{"formula": "CaZnSnN₂ (calcium zinc tin nitride)", "sg": "Pbcn", "xc": "DFT-r2SCAN", "formation energy from the elements [eV atom⁻¹]": -0.6}
{"formula": "F1 Mn1 O4 S1", "sg": "C2/c", "xc": "r2SCAN+U", "formation energy from the elements [eV atom⁻¹]": -1.9}